[LAK on r²SCAN geometries] amorphous form of InGaZnO₄, O atom (neighbours Ga at 1.85 Å (which has 3 O), Zn at 2.02 Å (4 O), In at 2.20 Å (5 O), Zn at 2.29 Å (4 O); 2.61 Å from the defect) at an O vacancy (charge +1; the missing O was bonded to 1 In, 1 Ga and 1 Zn; nearest metals Ga at 1.9 Å, Zn at 2.3 Å, In at 2.5 Å, Zn at 3.2 Å and In at 3.4 Å) (remark: not checked against measurements; a learned potential made the glass; it may ionize in a larger cell; this form is never the stable one in HSE06): isotropic component of the ¹⁷O hyperfine tensor = -77.0 MHz, smallest-magnitude principal value of the ¹⁷O hyperfine tensor = -68.0 MHz, ¹⁷O HFC tensor principal value of intermediate magnitude = -68.0 MHz, principal value of A(¹⁷O) with the largest magnitude = -96.0 MHz
[HSE06 ΔSCF on r²SCAN+rVV10 geometries] OH-terminated amorphous SiO₂ (4.1 OH nm⁻²), C atom (in a molecule with no bond to the surface; bonded to 3 H and N; one of 6 alike) of intact adsorbed ZrCp(NMe2)3, 0.69 nm⁻² coverage (remark: not checked against measurements; one small patch, and a learned potential made the glass; the surface is metastable, as it has a lower form; at best metastable, as a reacted form is lower): C 1s XPS peak shift on the binding-energy scale, referenced to the C site bonded to 3 H and N in the gas-phase ZrCp(NMe2)3 precursor = 0.55 eV
[transition-state theory on r²SCAN+rVV10] amorphous HfO₂ surface with an OH density of 6.7 nm⁻², reaction O-H* + HfCp(NMe2)3 → O-Hf(C5H5)(NMe2)2* + HNMe2 (HfCp(NMe2)3 = (cyclopentadienyl)tris(dimethylamido)hafnium) at a full inhibitor layer of butylphosphonic acid (bound by BuPO3H2 + OH* → PC4H10O3* + H2O; 3.3 per nm²), A = 1.19 nm², P = 10 Pa (remark: not checked against measurements; from a constrained structure, not a true saddle; one patch of a glass that a learned potential made; with estimated vibrations): log₁₀ of the Arrhenius prefactor for the surface reaction starting from the adsorbed state, in s⁻¹, at 250 °C = 8.1, log k (base 10, k in s⁻¹) for the surface reaction from the adsorbed state at 250 °C = -37.5
[RPBE//r²SCAN+rVV10] Si(111), with one H on each top Si atom, etch step (*Si)GeH2Cl + HCl(g) → *SiH + GeH2Cl2(g) (HCl breaking the last Ge-Si back bond), 1.15 nm² cell (remark: not checked against measurements): energy of adsorption before reaction (negative = favourable) = -0.01 eV, overall reaction energy (isolated reactants to isolated products) = -0.46 eV, adsorbed product complex energy with respect to the isolated reactants = -0.32 eV, desorption energy of the gas-phase product = -0.14 eV